crystal & system & method & remark & result \\
\hline
an isolated pair of neutral F and Au atoms & lowest electronic state found, classical scattering by the repulsive part of the potential, F striking Au at rest, by laboratory energy & scalar-relativistic r2SCAN & not checked against measurements & nuclear stopping cross section (at 110 eV) 56.3 eV Å²; nuclear stopping cross section (at 329 eV) 105 eV Å²; nuclear stopping cross section (at 1096 eV) 182 eV Å²; nuclear stopping cross section (at 3289 eV) 270 eV Å² \\
an isolated pair of neutral He and In atoms & lowest electronic state found, classical scattering by the repulsive part of the potential, In striking He at rest, by laboratory energy & scalar-relativistic r2SCAN & not checked against measurements & nuclear stopping cross section (at 2969 eV) 337 eV Å²; nuclear stopping cross section (at 8906 eV) 495 eV Å²; nuclear stopping cross section (at 29686 eV) 680 eV Å²; nuclear stopping cross section (at 89058 eV) 751 eV Å² \\
an isolated pair of neutral C and Te atoms & lowest electronic state found, classical scattering by the repulsive part of the potential, Te striking C at rest, by laboratory energy & scalar-relativistic r2SCAN & not checked against measurements & nuclear stopping cross section (at 1162 eV) 545 eV Å²; nuclear stopping cross section (at 3487 eV) 917 eV Å²; nuclear stopping cross section (at 11624 eV) 1450 eV Å²; nuclear stopping cross section (at 34871 eV) 1870 eV Å² \\
isolated neutral Ne–Ba atom pair & lowest electronic state obtained, classical binary collision, repulsive part of the potential only, neon on barium at rest, incident energy in the lab frame & scalar-relativistic r2SCAN & not checked against measurements & nuclear stopping cross section (at 115 eV) 91.7 eV Å²; nuclear stopping cross section (at 344 eV) 164 eV Å²; nuclear stopping cross section (at 1147 eV) 274 eV Å² \\
isolated neutral I–Hf atom pair & lowest electronic state obtained, classical binary collision, repulsive part of the potential only, iodine on hafnium at rest, incident energy in the lab frame & scalar-relativistic r2SCAN & not checked against measurements & nuclear stopping cross section (at 171 eV) 486 eV Å²; nuclear stopping cross section (at 513 eV) 925 eV Å²; nuclear stopping cross section (at 1711 eV) 1730 eV Å²; nuclear stopping cross section (at 5133 eV) 2930 eV Å² \\
isolated neutral Ge–Ag atom pair & lowest electronic state obtained, classical binary collision, repulsive part of the potential only, germanium on silver at rest, incident energy in the lab frame & scalar-relativistic r2SCAN & not checked against measurements & nuclear stopping cross section (at 167 eV) 354 eV Å²; nuclear stopping cross section (at 502 eV) 692 eV Å²; nuclear stopping cross section (at 1673 eV) 1260 eV Å²; nuclear stopping cross section (at 5020 eV) 2000 eV Å² \\
isolated neutral Sr–Mo atom pair & lowest electronic state obtained, classical binary collision, repulsive part of the potential only, molybdenum on strontium at rest, incident energy in the lab frame & scalar-relativistic r2SCAN & not checked against measurements & nuclear stopping cross section (at 210 eV) 502 eV Å²; nuclear stopping cross section (at 629 eV) 962 eV Å²; nuclear stopping cross section (at 2095 eV) 1750 eV Å²; nuclear stopping cross section (at 6285 eV) 2720 eV Å² \\
isolated neutral Zr–Te atom pair & lowest electronic state obtained, classical binary collision, repulsive part of the potential only, zirconium on tellurium at rest, incident energy in the lab frame & scalar-relativistic r2SCAN & not checked against measurements & nuclear stopping cross section (at 171 eV) 470 eV Å²; nuclear stopping cross section (at 514 eV) 870 eV Å²; nuclear stopping cross section (at 1715 eV) 1580 eV Å²; nuclear stopping cross section (at 5145 eV) 2540 eV Å² \\
isolated neutral Cr–Ru atom pair & lowest electronic state obtained, classical binary collision, repulsive part of the potential only, ruthenium on chromium at rest, incident energy in the lab frame & scalar-relativistic r2SCAN & not checked against measurements & nuclear stopping cross section (at 294 eV) 472 eV Å²; nuclear stopping cross section (at 883 eV) 927 eV Å²; nuclear stopping cross section (at 2944 eV) 1780 eV Å²; nuclear stopping cross section (at 8831 eV) 2810 eV Å² \\
isolated neutral Se–Pd atom pair & lowest electronic state obtained, classical binary collision, repulsive part of the potential only, palladium on selenium at rest, incident energy in the lab frame & scalar-relativistic r2SCAN & not checked against measurements & nuclear stopping cross section (at 235 eV) 509 eV Å²; nuclear stopping cross section (at 704 eV) 1000 eV Å²; nuclear stopping cross section (at 2348 eV) 1850 eV Å²; nuclear stopping cross section (at 7043 eV) 2910 eV Å² \\
isolated neutral V–Ba atom pair & lowest electronic state obtained, classical binary collision, repulsive part of the potential only, vanadium on barium at rest, incident energy in the lab frame & scalar-relativistic r2SCAN & not checked against measurements & nuclear stopping cross section (at 137 eV) 248 eV Å²; nuclear stopping cross section (at 411 eV) 459 eV Å²; nuclear stopping cross section (at 1371 eV) 803 eV Å²; nuclear stopping cross section (at 4113 eV) 1260 eV Å² \\
isolated neutral Hg–Pb atom pair & lowest electronic state obtained, classical binary collision, repulsive part of the potential only, mercury on lead at rest, incident energy in the lab frame & scalar-relativistic r2SCAN & not checked against measurements & nuclear stopping cross section (at 197 eV) 621 eV Å²; nuclear stopping cross section (at 590 eV) 1250 eV Å²; nuclear stopping cross section (at 1968 eV) 2440 eV Å²; nuclear stopping cross section (at 5904 eV) 4220 eV Å² \\
isolated neutral Y–Tc atom pair & lowest electronic state obtained, classical binary collision, repulsive part of the potential only, yttrium on technetium at rest, incident energy in the lab frame & scalar-relativistic r2SCAN & not checked against measurements & nuclear stopping cross section (at 191 eV) 426 eV Å²; nuclear stopping cross section (at 572 eV) 855 eV Å²; nuclear stopping cross section (at 1908 eV) 1620 eV Å²; nuclear stopping cross section (at 5724 eV) 2540 eV Å² \\
isolated neutral V–Ir atom pair & lowest electronic state obtained, classical binary collision, repulsive part of the potential only, iridium on vanadium at rest, incident energy in the lab frame & scalar-relativistic r2SCAN & not checked against measurements & nuclear stopping cross section (at 477 eV) 627 eV Å²; nuclear stopping cross section (at 1432 eV) 1250 eV Å²; nuclear stopping cross section (at 4773 eV) 2430 eV Å²; nuclear stopping cross section (at 14320 eV) 3980 eV Å² \\
isolated neutral Ba–Lu atom pair & lowest electronic state obtained, classical binary collision, repulsive part of the potential only, lutetium on barium at rest, incident energy in the lab frame & scalar-relativistic r2SCAN & not checked against measurements & nuclear stopping cross section (at 227 eV) 650 eV Å²; nuclear stopping cross section (at 682 eV) 1240 eV Å²; nuclear stopping cross section (at 2274 eV) 2350 eV Å²; nuclear stopping cross section (at 6822 eV) 3970 eV Å² \\
isolated neutral Cl–Pb atom pair & lowest electronic state obtained, classical binary collision, repulsive part of the potential only, chlorine on lead at rest, incident energy in the lab frame & scalar-relativistic r2SCAN & not checked against measurements & nuclear stopping cross section (at 117 eV) 137 eV Å²; nuclear stopping cross section (at 351 eV) 250 eV Å²; nuclear stopping cross section (at 1171 eV) 446 eV Å²; nuclear stopping cross section (at 3513 eV) 682 eV Å² \\
isolated neutral Rb–I atom pair & lowest electronic state obtained, classical binary collision, repulsive part of the potential only, rubidium on iodine at rest, incident energy in the lab frame & scalar-relativistic r2SCAN & not checked against measurements & nuclear stopping cross section (at 167 eV) 474 eV Å²; nuclear stopping cross section (at 502 eV) 847 eV Å²; nuclear stopping cross section (at 1673 eV) 1510 eV Å²; nuclear stopping cross section (at 5020 eV) 2370 eV Å² \\
isolated neutral Re–Pt atom pair & lowest electronic state obtained, classical binary collision, repulsive part of the potential only, rhenium on platinum at rest, incident energy in the lab frame & scalar-relativistic r2SCAN & not checked against measurements & nuclear stopping cross section (at 195 eV) 517 eV Å²; nuclear stopping cross section (at 586 eV) 1060 eV Å²; nuclear stopping cross section (at 1954 eV) 2160 eV Å²; nuclear stopping cross section (at 5863 eV) 3830 eV Å² \\
an isolated pair of neutral S and Rh atoms & lowest electronic state found, classical scattering by the repulsive part of the potential, Rh striking S at rest, by laboratory energy & scalar-relativistic r2SCAN & not checked against measurements & nuclear stopping cross section (at 421 eV) 549 eV Å²; nuclear stopping cross section (at 1263 eV) 1060 eV Å²; nuclear stopping cross section (at 4210 eV) 1850 eV Å²; nuclear stopping cross section (at 12629 eV) 2690 eV Å² \\
an isolated pair of neutral Ti and V atoms & lowest electronic state found, classical scattering by the repulsive part of the potential, Ti striking V at rest, by laboratory energy & scalar-relativistic r2SCAN & not checked against measurements & nuclear stopping cross section (at 194 eV) 284 eV Å²; nuclear stopping cross section (at 582 eV) 524 eV Å²; nuclear stopping cross section (at 1940 eV) 944 eV Å²; nuclear stopping cross section (at 5819 eV) 1360 eV Å² \\
isolated neutral Si–Se atom pair & lowest electronic state obtained, classical binary collision, repulsive part of the potential only, silicon on selenium at rest, incident energy in the lab frame & scalar-relativistic r2SCAN & not checked against measurements & nuclear stopping cross section (at 136 eV) 180 eV Å²; nuclear stopping cross section (at 407 eV) 309 eV Å²; nuclear stopping cross section (at 1356 eV) 520 eV Å²; nuclear stopping cross section (at 4067 eV) 720 eV Å² \\
an isolated pair of neutral La and Lu atoms & lowest electronic state found, classical scattering by the repulsive part of the potential, La striking Lu at rest, by laboratory energy & scalar-relativistic r2SCAN & not checked against measurements & nuclear stopping cross section (at 179 eV) 493 eV Å²; nuclear stopping cross section (at 538 eV) 963 eV Å²; nuclear stopping cross section (at 1794 eV) 1850 eV Å²; nuclear stopping cross section (at 5382 eV) 3150 eV Å² \\
isolated neutral Mg–Pb atom pair & lowest electronic state obtained, classical binary collision, repulsive part of the potential only, lead on magnesium at rest, incident energy in the lab frame & scalar-relativistic r2SCAN & not checked against measurements & nuclear stopping cross section (at 952 eV) 739 eV Å²; nuclear stopping cross section (at 2857 eV) 1350 eV Å²; nuclear stopping cross section (at 9525 eV) 2290 eV Å²; nuclear stopping cross section (at 28575 eV) 3420 eV Å² \\
isolated neutral K–Te atom pair & lowest electronic state obtained, classical binary collision, repulsive part of the potential only, tellurium on potassium at rest, incident energy in the lab frame & scalar-relativistic r2SCAN & not checked against measurements & nuclear stopping cross section (at 426 eV) 752 eV Å²; nuclear stopping cross section (at 1279 eV) 1330 eV Å²; nuclear stopping cross section (at 4264 eV) 2210 eV Å²; nuclear stopping cross section (at 12791 eV) 3240 eV Å² \\
isolated neutral Rb–Pb atom pair & lowest electronic state obtained, classical binary collision, repulsive part of the potential only, rubidium on lead at rest, incident energy in the lab frame & scalar-relativistic r2SCAN & not checked against measurements & nuclear stopping cross section (at 141 eV) 336 eV Å²; nuclear stopping cross section (at 424 eV) 628 eV Å²; nuclear stopping cross section (at 1412 eV) 1180 eV Å²; nuclear stopping cross section (at 4237 eV) 1930 eV Å² \\
an isolated pair of neutral I and Cs atoms & lowest electronic state found, classical scattering by the repulsive part of the potential, Cs striking I at rest, by laboratory energy & scalar-relativistic r2SCAN & not checked against measurements & nuclear stopping cross section (at 205 eV) 695 eV Å²; nuclear stopping cross section (at 614 eV) 1260 eV Å²; nuclear stopping cross section (at 2047 eV) 2260 eV Å²; nuclear stopping cross section (at 6142 eV) 3540 eV Å² \\
isolated neutral Na–Ca atom pair & lowest electronic state obtained, classical binary collision, repulsive part of the potential only, sodium on calcium at rest, incident energy in the lab frame & scalar-relativistic r2SCAN & not checked against measurements & nuclear stopping cross section (at 157 eV) 215 eV Å²; nuclear stopping cross section (at 472 eV) 327 eV Å²; nuclear stopping cross section (at 1574 eV) 501 eV Å²; nuclear stopping cross section (at 4721 eV) 623 eV Å² \\
isolated neutral Sn–Lu atom pair & lowest electronic state obtained, classical binary collision, repulsive part of the potential only, lutetium on tin at rest, incident energy in the lab frame & scalar-relativistic r2SCAN & not checked against measurements & nuclear stopping cross section (at 247 eV) 655 eV Å²; nuclear stopping cross section (at 742 eV) 1250 eV Å²; nuclear stopping cross section (at 2474 eV) 2390 eV Å²; nuclear stopping cross section (at 7422 eV) 4050 eV Å² \\
an isolated pair of neutral Cr and Tc atoms & lowest electronic state found, classical scattering by the repulsive part of the potential, Tc striking Cr at rest, by laboratory energy & scalar-relativistic r2SCAN & not checked against measurements & nuclear stopping cross section (at 288 eV) 459 eV Å²; nuclear stopping cross section (at 865 eV) 908 eV Å²; nuclear stopping cross section (at 2883 eV) 1760 eV Å²; nuclear stopping cross section (at 8649 eV) 2740 eV Å² \\
isolated neutral Fe–Rh atom pair & lowest electronic state obtained, classical binary collision, repulsive part of the potential only, rhodium on iron at rest, incident energy in the lab frame & scalar-relativistic r2SCAN & not checked against measurements & nuclear stopping cross section (at 284 eV) 477 eV Å²; nuclear stopping cross section (at 853 eV) 929 eV Å²; nuclear stopping cross section (at 2843 eV) 1770 eV Å²; nuclear stopping cross section (at 8528 eV) 2870 eV Å² \\
isolated neutral Sb–Hf atom pair & lowest electronic state obtained, classical binary collision, repulsive part of the potential only, hafnium on antimony at rest, incident energy in the lab frame & scalar-relativistic r2SCAN & not checked against measurements & nuclear stopping cross section (at 247 eV) 668 eV Å²; nuclear stopping cross section (at 740 eV) 1280 eV Å²; nuclear stopping cross section (at 2466 eV) 2440 eV Å²; nuclear stopping cross section (at 7398 eV) 4120 eV Å² \\
isolated neutral Cu–Ta atom pair & lowest electronic state obtained, classical binary collision, repulsive part of the potential only, tantalum on copper at rest, incident energy in the lab frame & scalar-relativistic r2SCAN & not checked against measurements & nuclear stopping cross section (at 385 eV) 608 eV Å²; nuclear stopping cross section (at 1154 eV) 1190 eV Å²; nuclear stopping cross section (at 3848 eV) 2330 eV Å²; nuclear stopping cross section (at 11543 eV) 3940 eV Å² \\